When an I atom (in HfI2; bonded to Hf, and to Ni of the surface; one of 2 alike) of reacted HfI4 (split into HfI2 (on Ni and Si), I (on Ni) and I (on Si)) on clean NiSi(010) surface (indexed in Pnma with b as the shortest axis) (surface concentration Γ = 0.89 nm⁻²) is calculated with RPBE ΔSCF on r²SCAN+rVV10 geometries (remark: its lab check passed, but had no case like this; the thin slab distorts; the surface is metastable, as it has a lower form; other products may be lower), the I 3d5/2 core-level binding energy relative to E$_{F}$ (calibrated against one experimental peak) is 619.39 eV.